compound & space group & system & measured & functional & remark & result \\
\hline
zinc blende SiGe & - & biaxial ε_∥ = +1%, (110) plane & - & r²SCAN & - & volume 22 Å³ per atom \\
GaMg2Ge & R3m & - & - & HSE & doubtful: it includes the strain energy of another functional's geometry & formation energy 0.1 eV per atom \\
FeCo & Amm2 & - & FeCo (Pm-3m): saturation moment per atom = 2.4 μB (nearly complete atomic order) & GGA-PBEsol & doubtful & magnetic moment 0.2 μB per atom \\
Mg2ZnCd2O5 & Imm2 & - & - & GGA-PBEsol & - & formation energy -1.7 eV per atom \\